Al1 Ca1 O4 Y1(101̄1) surface (R3m, #160); r²SCAN; specific surface energy 0.8 J m-2